Computed values

At the r²SCAN with HSE06 band edges level, Mn substituting for Mg (MnMg) in olivine-type Mg₂GeSe₄ (Wyckoff 4a (0, 0, 0), at the chemical potential limit that most favors the defect) shows a defect formation energy at the valence band maximum (q = +2) of -0.77 eV, a defect formation energy at the valence band maximum (q = +1) of -0.62 eV and a defect formation energy at the valence band maximum (q = 0) of 0.06 eV.
At the r²SCAN with HSE06 band edges level, Lu on Nb's site in LuNbO4 (P2/c) (in the growth that favours it most) shows a defect formation energy at the valence band maximum (q = -1) of 4.59 eV and a defect formation energy at the valence band maximum (q = -2) of 5.92 eV.
At the r²SCAN with HSE06 band edges level, W on Nb's site in Ca2LaNbO6 (R3) (in the growth that favours it most) shows a defect formation energy at the valence band maximum (q = +1) of -3.11 eV, a defect formation energy at the valence band maximum (q = 0) of 1.03 eV, a defect formation energy at the valence band maximum (q = -1) of 5.60 eV and a defect formation energy at the valence band maximum (q = -2) of 10.50 eV.
At the r²SCAN with HSE06 band edges level, Sc substituting for Mg (ScMg) in pyrope garnet Al₂Mg₃Si₃O₁₂ (under the most favorable growth conditions for the defect) shows a defect formation energy at the valence band maximum (q = 0) of 1.50 eV.
At the r²SCAN with HSE06 band edges level, Pb on Bi's site in Bi2SiO5 (Cmc21) (in the growth that favours it most) shows a defect formation energy at the valence band maximum (q = +1) of 0.17 eV.
At the r²SCAN+rVV10 with HSE06 band edges level, Nb substituting for Sn (NbSn) in 2H-SnS₂ (P3̄m1, no. 164) (under the most favorable growth conditions for the defect) (remark: further charges may be stable) shows a defect formation energy at the valence band maximum (q = -1) of 2.77 eV.
According to r²SCAN with HSE06 band edges, Si substituting for vanadium (Si_V) in LiVO₅Te (P2₁2₁2₁, no. 19) (under the most favorable growth conditions for the defect) has a defect formation energy at the valence band maximum (q = 0) of 2.04 eV and a defect formation energy at the valence band maximum (q = -1) of 3.62 eV.
According to r²SCAN+rVV10 with HSE06 band edges, Te on the Sn site (TeSn) in ordered Sn₀.₁₂₅Ge₀.₈₇₅Te (R3m, no. 160) (under the most favorable growth conditions for the defect) has a defect formation energy at the valence band maximum (q = 0) of 1.27 eV and a defect formation energy at the valence band maximum (q = -2) of 1.36 eV.